formula  space group  system  functional  remark  result
half-Heusler ErNiSb  F4̄3m  -  PBEsol  -  elastic constant C12 45.45 GPa; elastic constant C44 43.34 GPa; largest spin moment on one atom 2.658 μB; Poisson's ratio (Hill average) 0.261; longitudinal speed of sound in a polycrystal 4.159 km/s; transverse speed of sound in a polycrystal 2.366 km/s
VCrMnGe  F4̄3m  -  PBEsol  doubtful  elastic constant C12 181.4 GPa; elastic constant C44 124.1 GPa; largest spin moment on one atom 1.336 μB; magnetocrystalline anisotropy (positive for an easy axis) 0.000 meV/atom; magnetocrystalline anisotropy per volume (positive for an easy axis) 0.000 MJ/m³; orbital moment of the most magnetic element 0.012 μB
TiMn₂Ga  Fm3̄m  lattice fixed to that of TiRu₂Ga  r2SCAN  doubtful  elastic constant C12 71.00 GPa; elastic constant C44 96.31 GPa; largest spin moment on one atom 3.153 μB; Poisson's ratio (Hill average) 0.229; longitudinal speed of sound in a polycrystal 5.024 km/s; transverse speed of sound in a polycrystal 2.979 km/s
FeCoIn  I4mm  -  r2SCAN  -  elastic constant C12 110.5 GPa; elastic constant C13 97.12 GPa; elastic constant C33 160.6 GPa; elastic constant C44 81.49 GPa; largest spin moment on one atom 2.969 μB; orbital moment of the most magnetic element 0.067 μB